Computed values

DFT (PBEsol) predicts that Zn substituting for Ni in Ba3NiO4 (R-3c) (1 in 4) has a computed E_LUMO − E_HOMO of 0.633 eV. r2SCANh gives a vanadium-for-molybdenum substitution in La2MoO6 (I41/acd) (1 out of 4) a computed E_LUMO − E_HOMO of 0.000 eV, a total spin magnetic moment of the cell of 1 Bohr magnetons and a maximum site-projected spin moment of 0.091 Bohr magnetons. DFT (PBEsol) predicts that a gallium-for-silicon substitution (site 3 of 5) in Ge2Si9C (Cm) (1 out of 36) has a computed E_LUMO − E_HOMO of 0.000 eV. DFT-LDA gives Re substituting for S in beta-GaS (P63/mmc) (1 in 16) a computed E_LUMO − E_HOMO of 0.040 eV. DFT (PBEsol) predicts that a tin-for-antimony substitution (site 3 of 3) in Al8As5Sb3 (P1) (1 out of 6) has a computed E_LUMO − E_HOMO of 0.000 eV. evGW0@r2SCAN predicts that P substituting for O (site 1 of 3) in Al2O3 (P21/c) (4.17% P) has a computed E_LUMO − E_HOMO of 2.153 eV. hybrid DFT (HSE06) predicts that a neutral gold vacancy in SrAuBi (P63/mmc) (cell size N_atoms = 24) has a computed E_LUMO − E_HOMO of 0.000 eV. TM gives a rhodium-for-copper substitution in stannite Cu2HgSnSe4 (I-42m) (1 out of 8) (remark: doubtful: the moment doesn't fit the electron count, so bands are partly filled on this k-mesh) a computed E_LUMO − E_HOMO of 0.000 eV.